First-principles data

low-cristobalite SiO2(101) carrying 4.9 single silanol (≡Si–OH) sites per nm², etch step (*O)SiCl3 + HCl(g) + H2O(g) → *OH + H2O(g) + SiCl4(g) (HCl breaking the last Si-O back bond, with H2O as the proton's relay; once the site has reacted with 2 HCl), 1.63 nm² surface cell / r2SCAN+rVV10 / final-state length of the newly formed O–H bond: 0.96 Å